Within PBEsol on HSE06 geometries, interstitial hydrogen (H_{i}) in beta-silicon nitride in P6_3/m (0 charge state, spin 1/2, near-C3h symmetry) (remark: this charge is never the stable one) is found to have a combined contribution of all hydrogen atoms to the net spin magnetisation of 0.77 electrons, a combined contribution of all nitrogen atoms to the net spin magnetisation of 0.22 electrons and a combined contribution of all silicon atoms to the net spin magnetisation of 0.01 electrons.

Within PBEsol on HSE06 geometries, a vacancy of Si next to interstitial H in alpha-quartz SiO2 in P3221 (charge +1, spin 1, about C1 symmetry) is found to have a combined contribution of all hydrogen atoms to the net spin magnetisation of 0.01 electrons, a combined contribution of all oxygen atoms to the net spin magnetisation of 1.99 electrons and a combined contribution of all silicon atoms to the net spin magnetisation of 0.00 electrons.

Within DD-PBE0 on HSE06 geometries, a defect pair of interstitial hydrogen and nitrogen on the oxygen site (H_{i}–N_{O}) in monoclinic zirconium dioxide in P2_1/c (defect charge +1, S = 1/2, O position (3 × Zr, d_avg = 2.09 Å), ~C1 point symmetry) (remark: this charge is never the stable one) is found to have a combined contribution of all hydrogen atoms to the net spin magnetisation of 0.04 electrons, a combined contribution of all nitrogen atoms to the net spin magnetisation of 0.73 electrons, a combined contribution of all oxygen atoms to the net spin magnetisation of 0.22 electrons and a combined contribution of all zirconium atoms to the net spin magnetisation of 0.00 electrons.

N on O's site next to interstitial H in monoclinic HfO2 in P21/c (charge -1, spin 1/2, on the O site with 3 Hf at a mean 2.08 Å, about C1 symmetry) was studied in DD-PBE0 on HSE06 geometries (remark: this charge is never the stable one), where its combined contribution of all hydrogen atoms to the net spin magnetisation equals 0.01 electrons, its combined contribution of all hafnium atoms to the net spin magnetisation equals 0.64 electrons, its combined contribution of all nitrogen atoms to the net spin magnetisation equals 0.01 electrons and its combined contribution of all oxygen atoms to the net spin magnetisation equals 0.34 electrons.